Computed values

With r2SCAN, we obtain for D03 Fe3Ge (spins ferromagnetic) a calculated band gap of 0.00 eV.

With PBEsol+SOC, we obtain for tetragonal B2FeW2 (space group #127) (+1.5% uniaxial strain along [001], other dimensions held) a calculated band gap of 0.00 eV.

Calculations on monoclinic Al8AsP3Sb4 (space group #5) with HSE06 yield a calculated band gap of 1.80 eV.

Calculations on tetragonal CdCu2HfSe4 (space group #121) (+1% uniaxial strain along [001], other dimensions held) with PBEsol yield a calculated band gap of 0.93 eV.

Calculations on orthoenstatite MgO3Si (+4.5% shear strain between [010] and [001]) with DSH yield a calculated band gap of 8.79 eV. Measurements on unstrained MgO3Si (enstatite, Pbca) find a band gap of 8.8 eV (300 K, normal-incidence specular reflectance).

Calculations on C2H6Cl5SeTa (space group Cmc21) (+1.12% shear strain between [001] and [100]) with PBE0 (remark: doubtful: the cell may not be fully relaxed) yield a calculated band gap of 3.97 eV.

With HSE06, we obtain for tetragonal As2NiSrTi (space group #119) (on the lattice of SrVNiAs2) (remark: doubtful) a calculated band gap of 0.37 eV.

Calculations on tetragonal S2Sb2Te (space group #139) with AM05 yield a calculated band gap of 0.00 eV.